Calculated properties

Crystal, Symmetry, System, lab value, Functional, Remark, Result
Ni2GaAs, Pmc21, "(010) surface, 17.0 Å film", -, GGA-PBEsol, -, DOS near EF (about ±0.2 eV) 0.375 states/eV per atom
Ru8Ge2BP, I4mm, -, -, r²SCAN, doubtful: the cell and its end members may not have kept one structure, "E_mix (ref. Ru4GeP and Ru4GeB, both P4mm) 5.779 meV per atom"
MgAl2, P-3m1, "(10-11) surface, 7.6 Å film", -, EAM (force field), -, γ_surf 0.7 J m⁻²
CoAgAl2, P4/mmm, "neutral vacancy on the Al sublattice, 32-atom simulation cell, with respect to the elemental phases", -, GGA-PBEsol, -, defect formation enthalpy ΔHf 1.9 eV
AlVC2(11-20), R3m, film 8.1 angstroms in thickness, -, GGA-PBE, -, ionisation energy 4.5 eV
ZrN (zirconium mononitride), P6_3/mmc, "neutral vacancy on the N sublattice, cell size N_atoms = 36", -, GGA-PBE, -, mean outward displacement of first-shell atoms from the defect site 0.042 Å; maximum displacement of a host atom from its unrelaxed position 0.084 Å
SnGeBi4Se8, Cm, "sheet, 1 layer", -, PET-OMAD-S+D3(BJ) (machine-learned potential), -, ΔEf -0.3 eV per atom
In3AsSb2, P-3m1, "Se-on-As substitution, 1/4 substitution", -, revTPSS, doubtful: it includes the strain energy of another functional's geometry, energy of substitution -0.8 eV
Co3Ni2Cu3Al8, Pmm2, -, -, MACE-MPA-0 (machine-learned potential), -, GH 69.48 GPa; VRH-averaged elastic modulus E 182.2 GPa; maximum zone-centre vibrational frequency of the computational cell 356.0 1/cm; νH 0.311; polycrystalline longitudinal sound velocity 6.522 km/s; vt (polycrystal) 3.415 km/s
WGeSi, I4mm, "Ga-on-Ge substitution, 1/9 substitution", -, GGA-PBEsol, -, unit-cell edge length a 3.254 Å; lattice constant c 8.036 Å; mean distance between the dopant and its 10 nearest neighbours 2.675 Å; ΔV_atom/V_atom 0.063 %
Ti3CN2, P2_1/m, "B-on-N substitution (site 1 of 2), doped with 25% boron", -, DFT-LDA, -, DOS near EF (about ±0.4 eV) 0.296 states/eV per atom
SiSn, F-43m, "(110) surface, 8.6 Å film, hydrogen-capped", -, GGA-PBEsol, doubtful: it includes the strain energy of another functional's geometry, γ (relative to bulk and molecular H2) 0.299 J m⁻²
rhombohedral BFO, R3c, -, "ordered moment = 3.75 μB (R3c, for Fe)", LAK, -, largest single-site spin moment (m_max) 4.022 μ_B
L12 Cu3Ag, Pm-3m, -, -, DFT-LDA, -, DOS near EF (about ±0.4 eV) 0.295 states/eV per atom; ΔE_mix vs. Fm-3m Ag and Fm-3m Cu 79.65 meV per atom
Co2NiSi6(100), Immm, film 3.8 angstroms in thickness, -, BLYP, -, DOS near EF (about ±0.2 eV) 0.520 states/eV per atom
CoNiGeSi, P21, "(100) surface, 13.7 Å film", -, DFT-LDA, doubtful: it includes the strain energy of another functional's geometry, γ_surf 1.6 J m⁻²